First-principles data

cubic Rb3PoF (Pm-3m, cubic); DFT-HSE06; effective mass of electrons 0.22 mₑ
rhombohedral InTlF6 (R-3, rhombohedral), using the TlGaF6 cell parameters; TASK; effective mass of electrons 0.65 mₑ
tetragonal HfAl2BaO6 (I-42m, tetragonal); DFT-PBEsol; effective mass of electrons 1.75 mₑ
B6As5Sb (Cm), +1% biaxial strain in the (001) plane; DFT-PBEsol; effective mass of electrons 0.29 mₑ
tetragonal SrLi2GeSe4 (I-42m, tetragonal), under 2 GPa pressure; AM05; effective mass of electrons 0.36 mₑ
triclinic C3H5NS2 (P-1, triclinic), under 1.5 GPa pressure; rVV10; effective mass of electrons 2.56 mₑ
Mg3Al2SiO8 (Cm), +0.5% biaxial strain in the (010) plane; DFT-PBEsol; effective mass of electrons 0.35 mₑ
SbGaO3 (Cm); DFT-r2SCAN (remark: doubtful); effective mass of electrons 0.42 mₑ
rhombohedral Sn2TiS3Se3 (R3, rhombohedral); MS-PBEl (remark: doubtful: the gap is so narrow that the bands may be inverted); effective mass of electrons 0.53 mₑ
triclinic C10H6S2 (P-1, triclinic); r²SCAN+D3(BJ); effective mass of electrons 1.50 mₑ
tetragonal Mg2SnCdTe4 (I-4, tetragonal); AM05 (remark: doubtful); effective mass of electrons 0.33 mₑ
hexagonal AgHF2 (silver hydrogen fluoride) (P63/mmc, hexagonal), (0001) biaxial strain, ε∥ = +2.4%, ε⊥ = 0; WC; effective mass of electrons 0.60 mₑ
GeSnSeTe (P63mc); vdW-DF; effective mass of electrons 0.30 mₑ
tetragonal Li10GeP2S12 (P42mc, tetragonal); DFT-r2SCAN; effective mass of electrons 0.47 mₑ
marcasite FeS2 (Pnnm), +2.4% uniaxial strain along [010]; DFT-r2SCAN; effective mass of electrons 1.54 mₑ
orthorhombic BTO; MS2 (remark: doubtful); effective mass of electrons 0.63 mₑ [measured: BaTiO3 (phase not stated): electron mass = 10 m_e (smallest effective mass, slightly oxygen-deficient)]
rhombohedral SrPbPBr (R3m, rhombohedral), uniaxially strained by +1.5% along [1-100]; r²SCAN+rVV10; effective mass of electrons 0.28 mₑ
trigonal Sn2Al2BaO8 (P-3, trigonal); DFT-HSE06; effective mass of electrons 0.46 mₑ
rhombohedral In2AgF7 (R-3m, rhombohedral); AK13; effective mass of electrons 0.56 mₑ
tetragonal ZnPb2MgTe4 (I-4, tetragonal); DFT-HSE06; effective mass of electrons 0.43 mₑ
C9H9ClO3 (P21), at 2 GPa; HSE06+D3(BJ) (remark: doubtful); effective mass of electrons 4.04 mₑ
triclinic ScPS4 (scandium thiophosphate) (P-1, triclinic); rev-vdW-DF2; effective mass of electrons 0.91 mₑ
YCuS2 (C2/m); mTASK; effective mass of electrons 0.92 mₑ
monoclinic ScAgMgSe3 (Cm, monoclinic), using the MgAgGaSe3 cell parameters; DFT (LDA) (remark: doubtful); effective mass of electrons 1.79 mₑ
CTe2 (Pnma); rev-vdW-DF2; effective mass of electrons 0.95 mₑ
monoclinic C3Cl3N3 (C2/c, monoclinic), under 8 GPa pressure; HSE06+D3; effective mass of electrons 2.39 mₑ
C11H13ClN2O (P-1), +1.5% uniaxial strain along [100]; HSE06+D3 (remark: doubtful); effective mass of electrons 4.83 mₑ
C3H9In (P42/n), at 4.5 GPa; mTASK; effective mass of electrons 1.44 mₑ
Pb4STe3 (R-3m); DFT-PBEsol (remark: doubtful); effective mass of electrons 0.27 mₑ
trigonal TlHgKCl6 (P312, trigonal); DFT-PBEsol; effective mass of electrons 0.68 mₑ
cubic Xe (xenon) (Fm-3m, cubic), under 2 GPa pressure; GAM; effective mass of electrons 0.34 mₑ
triclinic C5H6N2O5 (P-1, triclinic), under 1 GPa pressure; r²SCAN+D3(BJ); effective mass of electrons 4.38 mₑ